Computed values

crystal & symmetry & measured & theory & result \\
\hline
HfZrNi2Ge4 & P4mm & - & r²SCAN+rVV10 & calculated band gap 0.00 eV \\
Ga2Te3 & I41md & Ga2Te3 (α, cubic, F-43m): electron mass 0.39 m_e & WC & me* 0.33 m0 \\